Simulation summary

Mo(110)-(2×1)-O (θ = 1/2, 3-fold hollow sites), O atom (bonded to H and C, and to 2 Mo of the surface) of intact adsorbed BuOH, coverage 0.89 per nm²; RPBE ΔSCF on r²SCAN+rVV10 geometries (remark: its lab check passed, but had no case like this); O 1s BE (vs. EF, one-point calibration to experiment): 533.59 eV
isolated neutral Se–Br diatomic system, lowest electronic state found; scalar-relativistic r²SCAN; ε_HOMO(R = 1.3 Å): -3.52 eV; ε_HOMO(R = 1.4 Å): -3.75 eV; ε_HOMO(R = 1.5 Å): -4.00 eV; ε_HOMO(R = 1.6 Å): -4.25 eV; ε_HOMO(R = 1.8 Å): -4.77 eV; ε_HOMO(R = 2 Å): -5.24 eV
HfO2 (amorphous) on MoS2 (monolayer), O atom (bonded to 1 O at 1.44 Å and 3 Hf at 2.29 to 2.32 Å; 1.4 Å from the defect's centre; 3.2 Å into the amorphous HfO2 from the interface) at an O dangling bond (backed by one Hf) (charge +1; 2.4 Å into the amorphous HfO2 from the interface) in a stack; r²SCAN ΔSCF on HSE06+D3(BJ) geometries (remark: atoms' shifts narrowly missed their lab check; one small model of the interface; atoms move off their sites); O 1s core-level shift relative to the same atom in the defect-free structure: 3.06 eV
process WFCl(g) + e⁻ → WF(g) + Cl⁺(g) + 2e⁻; B2GP-PLYP-D3(BJ)//ωB97X-D3(BJ) (remark: not checked against measurements; includes a large, rough spin-orbit shift; a ground state's spin is unsure); 0 K thermochemical threshold energy: 17.89 eV
diamond cubic Si (Fd-3m), N(Si)–Vac(Si), charge 0, Cs symmetry; PBEsol at r²SCAN's lattice; average N–Si bond length (3 bonds of the defect N, 64-site supercell, single k-point): 1.839 Å
reaction Rh(acac)(CO)* → Rh(CO)* + acac* on Si-terminated MnP-type RhSi(011) (axes b < a < c), acac: acetylacetonate; RPBE//rev-vdW-DF2 (remark: this method puts whole depositions too far uphill); reaction energy for separately adsorbed reactants and products: 0.43 eV
a-SiO2 slab with 4.1 surface OH per nm², reaction O-H* + Ru(PhEt)(Et-chd) → O-Ru(PhEt)(Et-chd·H)* (Ru(PhEt)(Et-chd) = (1-ethyl-1,4-cyclohexadiene)(ethylbenzene)ruthenium) at a full inhibitor layer of trimethoxy(propyl)silane (bound by Si(nPr)(OMe)3 + H* → SiC5H13O2* + CH4O; 2.8 per nm²), 1.45 nm² cell, gas at 10 Pa; transition-state theory on optB88-vdW//r²SCAN+rVV10 (remark: not checked against measurements; a structure isn't fully relaxed; crowded by its periodic images; from a constrained structure, not a true saddle; one patch of a glass that a learned potential made; the final products' energy is unknown; the slab has a lower form; with estimated vibrations); log10 of the site-normalised net rate (s⁻¹) at 150 °C, parallel reactions not considered: -67.7; log10 of the site-normalised net rate (s⁻¹) at 250 °C, parallel reactions not considered: -55.2; log10 of the site-normalised net rate (s⁻¹) at 350 °C, parallel reactions not considered: -46.7
dysprosium-doped zinc blende AlN, 4.17 at.% on the cation sublattice, stress-free, one quasi-random Al46Dy2N48 cell; HSE06 on r²SCAN+rVV10 geometries (remark: not checked against measurements; 4f levels left out); VBM relative to wurtzite, aligned at the anions: 0.00 eV; lowest unoccupied level relative to that of the wurtzite phase, aligned at the anions: -1.02 eV
the reaction CHCHO* → C2H2* + O* on Ir(211); harmonic transition-state theory on RPBE//rev-vdW-DF2; log₁₀ of the forward rate constant kf (s⁻¹) at 200 °C: -1.2; log₁₀ of the forward rate constant kf (s⁻¹) at 300 °C: 1.2; log₁₀ of the forward rate constant kf (s⁻¹) at 400 °C: 2.9; common logarithm of the rate constant of the back reaction in s⁻¹ per site, at 300 °C and unit coverages: -2.7
bare amorphous InGaZnO4, reaction AlCl3 → AlCl2* + Cl* (dissociative adsorption), 1.16 nm² cell; r²SCAN+rVV10 (remark: this method missed its lab check on barriers; one patch of a glass that a learned potential made); activation energy Ea measured from the adsorbed state: 0.03 eV; energy of the transition state with respect to the infinitely separated reactants: -3.91 eV; barrier ΔE‡ to the back reaction: 0.26 eV; overall reaction barrier, taken as the largest uphill energy difference from any earlier to any later state: 0.03 eV
gas-phase ion-pair formation e⁻ + IrCp(C2Me2) → IrCp⁻ + MeC≡CMe⁺ + e⁻, C2Me2: 2-butyne; B2GP-PLYP-D3(BJ)//ωB97X-D3(BJ) (remark: not checked against measurements); 0 K thermochemical threshold energy: 12.85 eV
Cu (Fm-3m), Cu-site Ga at the (111) ESF; PBEsol on r²SCAN geometries (remark: not checked against measurements); segregation energy at the site closest to the fault plane (negative = bound): -0.057 eV; segregation energy at the lowest-energy site near the fault (negative = bound): -0.056 eV